compound, symmetry, case, theory, remark, result
Si segregated to the coincidence interface between Rh(111) and TiN(001), -, "1 solute per 1.00 nm², 16:11 surface unit cell match, twist angle 4.3°, TiN strain 2.4% and -0.8%", DFT-r2SCAN, "not checked against measurements; an idealized interface, with no sites tried inside the TiN; the host has moments that may be an artifact", "free-surface segregation energy in rhodium, solute on the Rh fracture surface, referenced to a bulk substitutional site (negative if bound) -0.54 eV"
hydroxyl-covered β-Ga2O3(010) slab with 5.8 terminal and 5.8 bridging OH per nm² of surface, -, "Ti atom (in C9H21O3Ti; bonded to 3 O, and to 3 O of the surface) of the adsorbed product of the step O-H* + Ti(OiPr)4 → O-Ti(OiPr)3* + iPrOH, at a coverage of 0.73/nm²", r2SCAN ΔSCF on r2SCAN+rVV10 geometries, not checked against measurements; the product may have lower forms; less sure for a transition metal in a compound, core-level Ti 2p3/2 binding-energy shift (relative to Ti bonded to 4 O in gaseous Ti(OiPr)4) 0.65 eV; initial-state part of the Ti 2p3/2 shift (relative to Ti bonded to 4 O in gaseous Ti(OiPr)4) 1.89 eV; final-state (screening) part of the Ti 2p3/2 shift (relative to Ti bonded to 4 O in gaseous Ti(OiPr)4) -1.24 eV
gas-phase reaction of Zr(N(CH3)2)4 with SiH4 to form Zr(N(CH3)2)3(SiH3) and HN(CH3)2, -, -, transition-state theory with Eckart tunneling on r2SCAN-D4//ωB97X-D3(BJ), not checked against measurements, log10 of the bimolecular rate constant in cm³/(molecule·s) at 100 °C (high-pressure limit) -26.0; log10 of the bimolecular rate constant in cm³/(molecule·s) at 200 °C (high-pressure limit) -23.2; log10 of the bimolecular rate constant in cm³/(molecule·s) at 300 °C (high-pressure limit) -21.4; log10 of the bimolecular rate constant in cm³/(molecule·s) at 400 °C (high-pressure limit) -20.0
reduced-density amorphous InGaZnO4 (ρ = 5.24 g cm⁻³), -, "O atom (neighbours Zn at 1.98 Å (which has 4 O), Zn at 1.99 Å (4 O), In at 2.20 Å (3 O), In at 2.30 Å (6 O); 5.43 Å from the defect) at an O vacancy holding one H (charge 0; as H on metal; the missing O was bonded to 2 Ga and 1 Zn; nearest metals Zn at 1.8 Å, Ga at 2.0 Å, Ga at 2.8 Å, Ga at 3.7 Å and Ga at 4.0 Å)", LAK on r2SCAN geometries, not checked against measurements; a learned potential made the glass; this form is never the stable one in HSE06, one-third of the trace of the ¹⁷O hyperfine tensor -76.0 MHz; smallest-magnitude principal value of the ¹⁷O hyperfine tensor -66.0 MHz; ¹⁷O HFC tensor principal value of intermediate magnitude -66.0 MHz; largest-magnitude ¹⁷O A-tensor principal component -98.0 MHz
wurtzite AlN, P63mc, "Hf on Al's site next to a vacancy of N, charge 0, spin 1, about Cs symmetry, nucleus: Al with 3 N at 1.89 to 1.92 Å, 2.84 Å from the atom with the most spin", PBEsol on HSE06 geometries, -, ²⁷Al quadrupolar coupling constant 6.45 MHz; ∫(ρ↑ − ρ↓) dV over the atom's Voronoi cell 0.214 electrons
O vacancy in the near-interface region of SiO2 on polar-face Al0.25Ga0.75N, -, "1.4 Å inside a-SiO2, from interface 1, the metal face (0001) of Al0.25Ga0.75N against SiO2, site with 1 Ga + 2 Si neighbours", DFT-HSE06, one site in one model; this method missed its lab check, "one third of the trace of the 69Ga hyperfine tensor A, atom with the most spin, charge state -1 3105.8 MHz"
amorphous In-Ga-Zn-O (In:Ga:Zn = 3:2:1), -, "Ga atom (bonded to 4 O at 1.83 to 1.89 Å) (the lower in coupling of 2 such), defect-free quenched configuration #7", r2SCAN with semicore states, such values missed their lab check; a learned potential made the glass, nuclear quadrupole coupling constant C_Q of ⁷¹Ga -14.9 MHz
product-side complex in the gas-phase protolytic ligand exchange PtF6 + CH3OH → Pt(CH3O)F5 + HF, -, 2S+1 = 3, ωB97X-D3(BJ), -, distance between the H and F atoms that become bonded in the reaction 0.94 angstrom; bond order (Mayer) of the H–F bond formed on going from reactants to products 0.91
amorphous In-Ga-Zn oxide (In:Ga:Zn = 2:2:1), -, "O atom (neighbours Zn at 1.94 Å (which has 4 O), Zn at 1.97 Å (5 O), In at 2.04 Å (6 O)), defect-free, quenched sample 8, 1 eV broadening, energy scale calibrated to ZnO's measured peak", LAK with a full core hole on r2SCAN geometries, not checked against measurements; a learned potential made the glass, "σ_peak (O K-edge absorption, 1st of 5 peaks) 0.80 Mb; cross section at the 2nd of 5 maxima in the O K-edge NEXAFS 0.72 Mb; σ_abs at the 3rd of 5 O K-edge peaks 0.63 Mb; σ_abs at the 4th of 5 O K-edge maxima 0.61 Mb; σ_abs at the 5th of 5 O K-edge maxima 0.47 Mb"
Si30B8O72 glass (a borosilicate with cation ratio B:Si = 4:15), -, "one triplet O2 molecule, most stable site in a single supercell, center 3.13 Å from the nearest unperturbed host atom, shortest guest–host distance d(O–B) = 3.00 Å", PBE0-D3(BJ) on r2SCAN+rVV10 geometries, not checked against measurements; the glass is a bond-switching model; the search can miss sites where the gas takes an electron or reacts, "solution energy (relative to the free gas, negative if bound) -0.22 eV"
Al-substituted Ge dangling-bond site (two Ge and one O back-bonds) near the GeO2/Ge(001) interface, -, distance from interface 1 into the Ge: 0.8 Å, DFT-HSE06, one site in one model; the defect moves or rebonds away from this site; this method missed its lab check, -1/-2 CTL with respect to the VBM of Ge 0.13 eV
theta-Al2O3, C2/m, "vacancy of O, on the O site with 3 Al neighbours at a mean 1.83 Å, net spin 1 μB at charge +1 and 0 μB at charge 0, in a metastable form at charge 0", DFT-HSE06, one charge is never the lowest (negative U), mass-weighted structural difference ΔQ = (Σ mi ΔR_i²)^½ between charge states +1 and 0 2.18 amu^½ Å; maximum atomic displacement between charge states +1 and 0 0.26 angstrom
adsorbate-free GaN(10-10), -, "ordered monolayer of the carboxylic acid C13H26O2 (R-COOH → RCOO* + H*, R = dodecyl, H* on a surface anion), 3.04 × 10¹⁴ molecules/cm², 1 per cell", optB88-vdW on rev-vdW-DF2 geometries, not checked against measurements, energy change per molecule on reaction of the gas with the uncoated surface (negative if energy is released) -4.82 eV
rutile SnO2, P42/mnm, "Cd on Sn's site, charge -1, spin 1/2, about C2h symmetry, nucleus: O with 2 Sn at 2.01 Å and 1 Cd at 2.16 Å, 3.05 Å from the atom with the most spin, mean of 2 alike", r2SCAN on HSE06 geometries, -, ¹⁷O NQCC 6.56 MHz; ∫(ρ↑ − ρ↓) dV over the atom's Voronoi cell 0.083 electrons
hexagonal BN, -, "B on the N site paired with a substitutional Al impurity at the B site, at the measured lattice, charge -1, spin 1/2, about Cs symmetry, nucleus: Al with 3 N at 1.77 to 2.05 Å and 1 B at 1.91 Å, part of the defect, 1.91 Å from the atom with the most spin", PBEsol on HSE06 geometries, the isotropic part lacks core polarization, isotropic hyperfine parameter a for ²⁷Al 234 MHz; axial part b of the aluminum-27 hyperfine interaction (A∥ = A_iso + 2b) 20.8 MHz
Si-N bond breaking by H3PO4(aq) plus H3O⁺(aq) in SiCN modeled as a Si(CH2SiH3)(OH)2-NHSiH3 cluster, -, "explicit solvation by 3 extra waters, 1 molar etchant in preassociated form, associative channel", ωB97M-V/SMD//B3LYP-D4, this method missed its lab check, "ΔEel(separated reactants → reactant complex) -67.8 kJ mol⁻¹; electronic energy of transition state 1 (silicon–oxygen bond formation) referenced to the infinitely separated reactants -49.8 kJ mol⁻¹; electronic energy change on forming the intermediate adduct from the isolated reactants -86.6 kJ mol⁻¹; relative electronic energy of TS2 (Si-N scission, separated reactants as zero) -72.1 kJ mol⁻¹; relative electronic energy of the product complex (separated reactants set to zero) -128.0 kJ mol⁻¹"
a-Ga-Zn-O (cation ratio Ga:Zn = 5:1), -, "Ga atom (neighbours O at 1.87, 1.94, 1.95 and 1.97 Å; H at 1.74 Å; nearest metal Ga at 2.94 Å; 1.74 Å from the defect) at an O vacancy holding one H (charge +1; as H on metal; the missing O was bonded to 3 Ga; nearest metals Ga at 1.8 Å, Ga at 1.8 Å, Ga at 2.0 Å, Zn at 2.9 Å and Ga at 3.0 Å)", HSE06 ΔSCF on r2SCAN geometries, "not checked against measurements; a learned potential made the glass; without the cell's charged background, about 0.2 eV higher per unit of positive charge", "EB(Ga 2p) − ⟨EB(Ga 2p, defect-free film)⟩ 0.09 eV"
Ga1 Sb1, -, "substitutional O impurity at the Sb site, μ_tot(q = 0) = 1 μB, μ_tot(q = -1) = 0 μB, q = -1 in a metastable atomic configuration", HISS, one charge is never the lowest (negative U); such values missed their lab check, "Franck–Condon relaxation energy in charge state 0 after a vertical transition from charge state -1 0.39 eV; Huang–Rhys S of the final charge state 0 after a vertical transition at the geometry of charge state -1 34; ħω_eff, charge state q = 0, along the 0/-1 configuration coordinate 11 meV; Franck–Condon relaxation energy in charge state -1 after a vertical transition from charge state 0 0.27 eV; Huang–Rhys S of the final charge state -1 after a vertical transition at the geometry of charge state 0 23; ħω_eff, charge state q = -1, along the 0/-1 configuration coordinate 12 meV"
amorphous In-Ga-Zn-O (In:Ga:Zn = 2:3:1), -, "O atom (bonded to 3 Ga; 2.64 Å from the defect) at an O vacancy with one H 3.0 Å away (charge -1; as H on metal; the missing O was bonded to 2 Ga and 1 Zn; the metals nearest to the vacant site are Zn at 1.8 Å, In at 2.0 Å, In at 2.5 Å, Ga at 3.3 Å and Ga at 3.5 Å)", DFT-r2SCAN, "not checked against measurements; a learned potential made the glass; metals trap two of the electrons, and in HSE06 such forms are almost never as stable as charge +1; includes a lasting rearrangement of the glass; without the cell's charged background, about 0.2 eV higher per unit of positive charge; with the core hole its sign may differ", "O 1s XPS binding energy shift (initial-state approximation) referenced to the mean of all O sites in the defect-free film 0.96 eV; O 1s binding energy shift in the initial-state approximation, relative to the same atom without the defect 0.23 eV"
a-In-Ga-O (cation ratio In:Ga = 2:1), -, "Ga atom (bonded to 4 O; 2.94 Å from the defect) at interstitial H (charge -1; as a hydroxyl; nearest metals Ga at 2.5 Å, In at 2.5 Å, In at 2.9 Å, In at 2.9 Å and Ga at 2.9 Å)", DFT-r2SCAN, "such values missed their lab check; a learned potential made the glass; metals trap two of the electrons, and in HSE06 such forms are almost never as stable as charge +1; includes a lasting rearrangement of the glass", nuclear quadrupole coupling constant C_Q of ⁷¹Ga -14.7 MHz; asymmetry ηQ of the quadrupole coupling tensor 0.85
gas-phase silylation MoO2(acac)2 + SiHCl3 → MoO2(SiCl3)(acac) + Hacac, -, "Hacac: acetylacetone (enol), acac: acetylacetonate", ωB97X-D3(BJ), -, "activation entropy at 298 K and 1 bar relative to the separated reactants on the singlet surface -174.7 J/(mol K); ΔZPE‡ (singlet, relative to separated reactants) -5.3 kJ mol⁻¹"
CH2CHC adsorbed on Rh(100), -, -, rev-vdW-DF2, -, minimum adsorbate–surface C–Rh distance 2.02 angstrom; C-C bond length of the adsorbed species 1.43 angstrom; longest C-H bond length in the adsorbate 1.10 angstrom
dissociation of adsorbed Rh(CH2CHCH2)(CO)2 into adsorbed Rh(CH2CHCH)(CO)2 and H on Al/Rh-terminated RhAl(110) at a preadsorbed Rh coverage of 15.8 nm⁻², -, in-plane cell area 1.01 nm², harmonic transition-state theory on RPBE//rev-vdW-DF2, "may be too fast, as any rise to the separated fragments isn't counted", log10 of the reaction probability per incident gas molecule at 300 °C 0.0
a-Ga-Zn-O (cation ratio Ga:Zn = 1:1), -, "O atom (bonded to 3 Ga at 1.83 to 1.98 Å), defect-free quenched configuration #8", r2SCAN with semicore states, such values missed their lab check; a learned potential made the glass, ¹⁷O C_Q 4.58 MHz
"HfO2:Gd (Pca2₁, 6.25% cation-site substitution, 1.56% of O sites vacant for charge balance)", -, "epitaxially strained to the (111) plane of the polar phase at -2% biaxial strain, in its own lowest-energy orientation, single Hf30Gd2O63 SQS", HSE06 on r2SCAN+rVV10 geometries, not checked against measurements; 4f levels left out, computed Eg (counting any defect levels) 4.85 eV
vapor-phase SiF2 insertion into a bond of HfI4 producing Hf(SiF2I)I3, -, -, ωB97X-D3(BJ), -, length of the first reactant's hafnium–iodine bond undergoing reaction 2.64 angstrom; Mayer's bond order for the reacting hafnium-iodine bond in the first-listed reactant 1.26; first reactant's Hirshfeld charge on hafnium 0.39 e
amorphous In-Ga-Zn-O (In:Ga:Zn = 4:1:1), -, "In atom (with a share of the trapped electrons; neighbours O at 2.10, 2.12, 2.17 and 2.63 Å; nearest metal In at 2.95 Å; 3.96 Å from the defect) at interstitial H (charge -1; as a hydroxyl; nearest metals In at 2.5 Å, In at 2.7 Å, In at 2.8 Å, In at 3.2 Å and In at 3.3 Å)", DFT-r2SCAN, "a learned potential made the glass; metals trap two of the electrons, and in HSE06 such forms are almost never as stable as charge +1; includes a lasting rearrangement of the glass", defect-induced increase in the s-electron population of the atom's sphere 0.12
bare GaAs(110), -, "reaction PH3(g) → PH2* + H* (dissociative adsorption; PH2 goes to the In atom and H to the As atom) at two bonded surface atoms (bare In and bare As), A = 1.35 nm² per surface cell", rev-vdW-DF2//r2SCAN+rVV10, not checked against measurements; the adsorbed state is at another site, E_ads before reaction (negative = bound) -0.64 eV
Zr-O bond breaking by HF(aq) plus H3O⁺(aq) in ZrO2 modeled as a Zr(OH)F2-OZr(OH)3 cluster, -, "3 additional explicit water molecules, 1 M preassociated etchant, incoming ligand binds to the metal first", ωB97M-V/SMD//B3LYP-D4, "this method missed its lab check; includes the metal's uptake of water; the metal may hold too few waters; forms with a further bridge, which can be much lower, were left out", relative electronic energy of the product complex (separated reactants set to zero) -231.8 kJ mol⁻¹
amorphous HfO2 on amorphous In3GaZn2O8, -, In atom (bonded to 1 H at 1.83 Å and 4 O at 2.02 to 2.19 Å; bonded to the added H; 1.3 Å into the amorphous In3GaZn2O8 from the interface) at an O vacancy with added 2 H (charge +2; 1.3 Å into the amorphous In3GaZn2O8 from the interface) in a stack, HSE06 ΔSCF, atoms' shifts narrowly missed their lab check; one small model of the interface, core-level shift (CLS) of In 3d from its mean binding energy inside the pristine (defect-free) amorphous In3GaZn2O8 0.50 eV
supported Fe_3 cluster on bare ZrN(100), -, energetically best arrangement flat on the substrate, r2SCAN+rVV10, its magnetic state differs between methods, d_min(Fe-Fe) in the cluster 2.46 angstrom; shortest distance to a surface N atom 1.89 angstrom; cluster net charge from Bader analysis -0.30 e; net Hirshfeld spin moment of the cluster 9.4 Bohr magnetons; cluster adhesion energy referenced to the unrelaxed gas-phase cluster in its supported shape (positive means bound) 6.83 eV
inward diffusion of H at the Mo(100) surface, -, "1.3 H atoms/nm², from its most stable site up to 2.15 Å deep to that 2.15 to 4.3 Å deep, no tunneling", BEEF-vdW + harmonic transition-state theory on rescaled rev-vdW-DF2 geometries and vibrations, the same calculation in rev-vdW-DF2 missed its lab check, base-10 logarithm of the rate constant in s⁻¹ at 200 °C 9.5; base-10 logarithm of the rate constant in s⁻¹ at 300 °C 10.2; base-10 logarithm of the rate constant in s⁻¹ at 400 °C 10.6